| crystal | space group | case | functional | remark | result |
|---|---|---|---|---|---|
| AuCu$_4$In | Cmmm | - | PET-OMat-S (machine-learned potential) | - | wavenumber of the lowest-lying optical phonon at the Brillouin zone centre (negative if imaginary) -35.06 cm-1 |
| Lu4FeZn3 | P4/mmm | - | r²SCAN | - | wavenumber of the lowest-lying optical phonon at the Brillouin zone centre (negative if imaginary) 51.64 cm-1 |
| Ag$_2$Au$_3$LiMg | C2 | - | MACE-MPA-0 (machine-learned potential) | - | wavenumber of the lowest-lying optical phonon at the Brillouin zone centre (negative if imaginary) -40.52 cm-1 |
| Ni$_2$Si$_3$ | P$\bar{4}$c2 | - | MACE-MPA-0 (machine-learned potential) | - | wavenumber of the lowest-lying optical phonon at the Brillouin zone centre (negative if imaginary) -93.29 cm-1 |
| Ca$_2$CuGaNi$_3$Si | P3m1 | - | GGA-PBEsol | - | wavenumber of the lowest-lying optical phonon at the Brillouin zone centre (negative if imaginary) 51.75 cm-1 |
| C$_4$H$_4$O$_2$ | P$\bar{1}$ | under an applied pressure of 1 GPa | HSE06+D3 | - | wavenumber of the lowest-lying optical phonon at the Brillouin zone centre (negative if imaginary) 74.91 cm-1 |
| Ni$_2$Si$_4$TiW | P2/m | - | PET-OMat-S (machine-learned potential) | - | wavenumber of the lowest-lying optical phonon at the Brillouin zone centre (negative if imaginary) 85.28 cm-1 |
| Co$_3$GeSi | Cmcm | - | PET-OMat-S (machine-learned potential) | - | wavenumber of the lowest-lying optical phonon at the Brillouin zone centre (negative if imaginary) 86.86 cm-1 |
| PSiZr$_3$ | Cmcm | - | PET-OMat-S (machine-learned potential) | - | wavenumber of the lowest-lying optical phonon at the Brillouin zone centre (negative if imaginary) 81.44 cm-1 |
| As4GeS8 | F-43m | - | PET-OMat-S (machine-learned potential) | - | wavenumber of the lowest-lying optical phonon at the Brillouin zone centre (negative if imaginary) 53.89 cm-1 |
| CdHg$_3$S$_3$Se | R3m | - | SevenNet-0 (machine-learned potential) | - | wavenumber of the lowest-lying optical phonon at the Brillouin zone centre (negative if imaginary) -127.9 cm-1 |
| InMnY | C2/m | - | GGA-PBEsol | - | wavenumber of the lowest-lying optical phonon at the Brillouin zone centre (negative if imaginary) 71.40 cm-1 |
| MnO$_6$SrTe | P312 | - | HSE | - | wavenumber of the lowest-lying optical phonon at the Brillouin zone centre (negative if imaginary) 123.9 cm-1 |
| Ga2SiSe | I-42d | - | PBEsol+D3 | - | wavenumber of the lowest-lying optical phonon at the Brillouin zone centre (negative if imaginary) 62.99 cm-1; strong-absorption onset (α = 10 μm⁻¹) 1.720 eV; spectral reflectance at 589 nm 44.20 %; refractive index at a wavelength of 589 nm 4.234; k at 589 nm 1.719; refractive index at a wavelength of 193 nm 1.035 |
| As$_3$B$_5$InP$_3$ | Cm | - | SevenNet-0 (machine-learned potential) | - | wavenumber of the lowest-lying optical phonon at the Brillouin zone centre (negative if imaginary) 35.24 cm-1 |
| IrRu$_4$V$_5$ | P4/mmm | - | PET-OMat-S (machine-learned potential) | - | wavenumber of the lowest-lying optical phonon at the Brillouin zone centre (negative if imaginary) 42.88 cm-1 |
| MgMnRhPt | F-43m | - | HSEsol | - | wavenumber of the lowest-lying optical phonon at the Brillouin zone centre (negative if imaginary) 154.3 cm-1 |
| Co$_2$RuTa | P4/mmm | - | BEEF-vdW | - | wavenumber of the lowest-lying optical phonon at the Brillouin zone centre (negative if imaginary) 136.3 cm-1 |
| As$_4$Ca$_3$Cd$_2$ | C2/m | - | GGA-PBEsol | - | wavenumber of the lowest-lying optical phonon at the Brillouin zone centre (negative if imaginary) 61.67 cm-1 |
| AgPdSn$_6$ | P$\bar{1}$ | - | GGA-PBEsol | - | wavenumber of the lowest-lying optical phonon at the Brillouin zone centre (negative if imaginary) 18.88 cm-1 |
| AlInSb$_2$ | R3m | (0001) biaxial strain, ε = -1% | GGA-PBEsol | - | wavenumber of the lowest-lying optical phonon at the Brillouin zone centre (negative if imaginary) 36.47 cm-1 |
| SnSi5 | R32 | - | PET-OMat-S (machine-learned potential) | - | wavenumber of the lowest-lying optical phonon at the Brillouin zone centre (negative if imaginary) 68.09 cm-1 |
| W3MoO12 | I4mm | - | PET-MAD-S 1.6 (machine-learned potential) | - | wavenumber of the lowest-lying optical phonon at the Brillouin zone centre (negative if imaginary) -168.0 cm-1 |
| Ir$_7$Pd$_2$ | P$\bar{6}$2m | - | r²SCAN | - | wavenumber of the lowest-lying optical phonon at the Brillouin zone centre (negative if imaginary) 76.70 cm-1 |
| GaInNi$_4$Ti$_2$ | P4/mmm | - | HSE | doubtful: it relaxed to a cell whose proportions differ from the given one's by over 8% | wavenumber of the lowest-lying optical phonon at the Brillouin zone centre (negative if imaginary) 55.74 cm-1 |
| CoRh$_2$Ta | Ama2 | - | PET-OMat-S (machine-learned potential) | - | wavenumber of the lowest-lying optical phonon at the Brillouin zone centre (negative if imaginary) 87.43 cm-1 |
| KNaZnCdSbAs | P3m1 | - | PET-OMAD-S (machine-learned potential) | - | wavenumber of the lowest-lying optical phonon at the Brillouin zone centre (negative if imaginary) 45.60 cm-1 |
| Au$_2$BiCu | P4/mmm | - | GGA-PBEsol | - | wavenumber of the lowest-lying optical phonon at the Brillouin zone centre (negative if imaginary) 21.38 cm-1 |
| BaFSe$_2$Y | P4/mmm | - | PET-MAD-S 1.6+D3(BJ) (machine-learned potential) | - | wavenumber of the lowest-lying optical phonon at the Brillouin zone centre (negative if imaginary) 46.11 cm-1 |
| GaAlAs2 | P-4m2 | +1.8% shear strain between [100] and [001] | GGA-PBEsol | - | wavenumber of the lowest-lying optical phonon at the Brillouin zone centre (negative if imaginary) 69.14 cm-1 |
| Ca2CuF8 | C2/m | - | SevenNet-l3i5 (machine-learned potential) | - | wavenumber of the lowest-lying optical phonon at the Brillouin zone centre (negative if imaginary) 76.74 cm-1 |
| HgTa2O6 | P42/mnm | - | MACE-MPA-0 (machine-learned potential) | - | wavenumber of the lowest-lying optical phonon at the Brillouin zone centre (negative if imaginary) 46.94 cm-1 |